Calculated properties

Al4PAs2Sb (11-20) in R3m (4.1-Å-thick slab) was studied in DFT (PBEsol), where its surface formation energy equals 0.61 J/m². Within DFT (r2SCAN), CaZn2P2 (11-20) in P-3m1 (8.0-Å-thick slab) is found to have a calculated band gap of 1.61 eV. A slab cut parallel to the (0001) plane of CaMg2Sb2 (~8 Å thick, outermost Mg replaced by Cd) was studied in DFT (PBE), where its calculated minimum direct energy gap equals 0.721 eV. A freestanding sheet of Sc2Te3 was studied in DFT (PBE), where its calculated largest energy gap near the Fermi level equals 0.597 eV and its calculated E_LUMO − E_HOMO equals 0.597 eV. Si substituting for B (4-fold site) in B3PN2 in Cmc21 (16.7% Si) was studied in DFT (PBE), where its calculated E_LUMO − E_HOMO equals 0.000 eV. A neutral vacancy on the Ga sublattice (next to 4 P) in In3Ga2P3As2 in Imm2 (30-atom cell, chemical potentials of the pure elements) was studied in DFT (PBEsol) (remark: doubtful: it includes the strain energy of another functional's geometry), where its ΔEf equals 3.85 eV. Within PET-OMat-S (machine-learned potential), TiVO4 (010) in Cmmm (13.0-Å-thick slab) is found to have a surface formation energy of 0.43 J/m². A H-on-O substitution (site 5 of 7) in Na2Mn3O7 in P-1 (substituted fraction x = 1/14) was studied in PBE+rVV10L, where its cell spin magnetic moment equals 19 μ_B and its largest on-site spin moment equals 3.291 μ_B. Hf2ZrS4Se2 in Cm was studied in PBE+D3(BJ), where its formation energy per atom equals -1.57 eV atom⁻¹. Al substituting for Sn (site 1 of 2) in SnGeSiN4 in Pm (1 in 4) was studied in PET-OMat-S+D3(BJ) (machine-learned potential), where its substitutional energy equals -2.90 eV. A slab cut parallel to the (100) plane of ordered PtGe0.5Si0.5 (≈7-Å-thick layer, indices in the ordered crystal's lattice basis) was studied in r2SCAN+SOC, where its density of states within about 0.2 eV of the Fermi energy equals 0.394 states/eV per atom. Si3Ge2Sn in P3m1 was studied in MACE-MPA-0 (machine-learned potential), where its lowest ω_opt(Γ) (< 0 if imaginary) equals 60.77 1/cm.